| Crystal | Space group | Theory | Result | measured |
|---|---|---|---|---|
| YRh6Si4 | P-6m2 | DFT-r2SCAN | theoretical density 8.60 g/cm³; energy relative to competing phases -35 meV per atom; cohesive energy 6.09 eV per atom; density of states at the Fermi level 0.33 per eV per atom | - |
| ordered CdTe0.75Se0.25 | Pmm2 | r2SCAN+rVV10 | theoretical density 5.74 g/cm³; energy relative to competing phases 8 meV per atom; cohesive energy 2.50 eV per atom | - |
| Ti3V2Ge3 | P63/mcm | DFT-PBEsol | theoretical density 6.54 g/cm³; energy relative to competing phases -20 meV per atom; density of states at the Fermi level 0.81 per eV per atom | - |
| BiMgNi2O6 | R3 | r2SCAN+rVV10 | theoretical density 7.05 g/cm³; energy relative to competing phases 54 meV per atom; cohesive energy 4.60 eV per atom; density of states at the Fermi level 0.18 per eV per atom | - |
| RbScO2 | P63/mmc | DFT-r2SCAN | theoretical density 4.61 g/cm³; energy relative to competing phases -27 meV per atom; cohesive energy 5.55 eV per atom | - |
| zinc-blende InN | - | DFT-r2SCAN | theoretical density 6.85 g/cm³; energy relative to competing phases 13 meV per atom; cohesive energy 3.68 eV per atom; density of states at the Fermi level 0.00 per eV per atom | density = 6.97 g/cm³ (cubic, X-ray); InN (P63mc): cohesive energy = 175.2 kcal/mol |
| Ca2Ni6P5 | Pmmn | DFT-r2SCAN | theoretical density 4.84 g/cm³; energy relative to competing phases 163 meV per atom; cohesive energy 4.45 eV per atom; density of states at the Fermi level 0.55 per eV per atom | - |
| Ni3FeSe4 | P-3m1 | DFT-r2SCAN | theoretical density 6.90 g/cm³; energy relative to competing phases 43 meV per atom; cohesive energy 3.91 eV per atom; density of states at the Fermi level 0.26 per eV per atom | - |
| Y2Cr2C3 | C2/m | DFT-r2SCAN | theoretical density 5.59 g/cm³; energy relative to competing phases -9 meV per atom; cohesive energy 5.78 eV per atom; density of states at the Fermi level 0.41 per eV per atom | - |
| NdCu2Al5 | Immm | DFT-r2SCAN | theoretical density 4.92 g/cm³; energy relative to competing phases 0 meV per atom; density of states at the Fermi level 0.26 per eV per atom | - |
| LaMgGa | P-62m | DFT-r2SCAN | theoretical density 5.03 g/cm³; energy relative to competing phases -45 meV per atom; cohesive energy 3.38 eV per atom; density of states at the Fermi level 0.15 per eV per atom | - |
| Cd3Te2S | P3m1 | DFT-r2SCAN | theoretical density 5.44 g/cm³; energy relative to competing phases 46 meV per atom; cohesive energy 2.39 eV per atom | - |
| Sc3Ni2In4 | P-6 | DFT-r2SCAN | theoretical density 6.84 g/cm³; energy relative to competing phases -28 meV per atom; cohesive energy 3.98 eV per atom; density of states at the Fermi level 0.26 per eV per atom | - |
| NbO | Pm-3m | DFT-r2SCAN | theoretical density 7.23 g/cm³; energy relative to competing phases -51 meV per atom; cohesive energy 6.85 eV per atom; density of states at the Fermi level 0.35 per eV per atom | density = 7.3 g/cm³ (cubic, theoretical density), cohesive energy = 7.3 eV per atom (heat of atomization of crystalline solid) |
| SiSe | Cmc21 | r2SCAN+rVV10 | theoretical density 3.64 g/cm³; energy relative to competing phases 47 meV per atom; cohesive energy 4.09 eV per atom | - |
| Ti8N5 | P-4m2 | DFT-r2SCAN | theoretical density 5.02 g/cm³; energy relative to competing phases 44 meV per atom; cohesive energy 6.31 eV per atom; density of states at the Fermi level 0.49 per eV per atom | - |
| Sc7SiS5 | Cmcm | DFT-r2SCAN | theoretical density 3.48 g/cm³; energy relative to competing phases 15 meV per atom; cohesive energy 5.45 eV per atom; density of states at the Fermi level 0.63 per eV per atom | - |
| Ca3Hg | Pnma | DFT-r2SCAN | theoretical density 3.79 g/cm³; energy relative to competing phases -11 meV per atom; cohesive energy 2.03 eV per atom; density of states at the Fermi level 0.48 per eV per atom | - |
| MnN | F-43m | r2SCAN+rVV10 | theoretical density 5.27 g/cm³; energy relative to competing phases 173 meV per atom; cohesive energy 4.62 eV per atom; density of states at the Fermi level 0.70 per eV per atom | - |
| chalcopyrite BeGeAs2 | - | r2SCAN+rVV10 | theoretical density 4.90 g/cm³; energy relative to competing phases -66 meV per atom; cohesive energy 3.76 eV per atom | - |
| TiP | P63/mmc | DFT-r2SCAN | theoretical density 4.23 g/cm³; energy relative to competing phases -177 meV per atom; cohesive energy 5.35 eV per atom; density of states at the Fermi level 0.39 per eV per atom | density = 4.08 g/cm³ (crystal or theoretical maximum density) |
| C49 HfSi2 | - | DFT-r2SCAN | theoretical density 8.03 g/cm³; energy relative to competing phases 10 meV per atom; cohesive energy 5.79 eV per atom; density of states at the Fermi level 0.21 per eV per atom | density = 8030 kg/m³ (C49) |
| Ni2MnTe3 | P63/mmc | DFT-r2SCAN | theoretical density 7.43 g/cm³; energy relative to competing phases 82 meV per atom; cohesive energy 3.48 eV per atom; density of states at the Fermi level 0.40 per eV per atom | - |
| orthorhombic MnNiGe | Pnma | DFT-r2SCAN | theoretical density 7.83 g/cm³; cohesive energy 4.24 eV per atom; density of states at the Fermi level 0.451 per eV per atom | - |
| Mn4CoNi3Ge4 | Pm | DFT-r2SCAN | theoretical density 7.76 g/cm³; energy relative to competing phases 25 meV per atom; cohesive energy 4.21 eV per atom; density of states at the Fermi level 0.39 per eV per atom | - |
| Y4TaN5 | I4 | DFT-r2SCAN | theoretical density 7.36 g/cm³; energy relative to competing phases 63 meV per atom; cohesive energy 6.61 eV per atom; density of states at the Fermi level 0.22 per eV per atom | - |
| Ti3Si | Pm-3m | DFT-r2SCAN | theoretical density 4.59 g/cm³; energy relative to competing phases 97 meV per atom; cohesive energy 5.12 eV per atom; density of states at the Fermi level 0.84 per eV per atom | - |
| ScZr3Sb2 | I4mm | DFT-r2SCAN | theoretical density 6.82 g/cm³; energy relative to competing phases 3 meV per atom; cohesive energy 5.16 eV per atom; density of states at the Fermi level 0.92 per eV per atom | - |
| ScZr2In | P4/mmm | DFT-r2SCAN | theoretical density 6.33 g/cm³; energy relative to competing phases 40 meV per atom; cohesive energy 4.74 eV per atom; density of states at the Fermi level 0.89 per eV per atom | - |
| Nb4Sn3 | I4/mmm | DFT-r2SCAN | theoretical density 8.80 g/cm³; energy relative to competing phases 42 meV per atom; cohesive energy 5.22 eV per atom; density of states at the Fermi level 0.67 per eV per atom | - |
| FeIr | Pm-3m | DFT-r2SCAN | theoretical density 15.41 g/cm³; cohesive energy 6.09 eV per atom; density of states at the Fermi level 0.24 per eV per atom | - |
| CoZn3 | I4/mmm | DFT-r2SCAN | theoretical density 8.33 g/cm³; energy relative to competing phases 34 meV per atom; cohesive energy 2.32 eV per atom; density of states at the Fermi level 0.13 per eV per atom | - |